Calculated properties

With r²SCAN, we obtain for Th3Tl5 (Cmcm, no. 63) (-0.5% (001) biaxial strain) a longest distance from Th to its first shell of neighbours of 3.583 Å and a strain normal to the (001) plane of 0.430 %.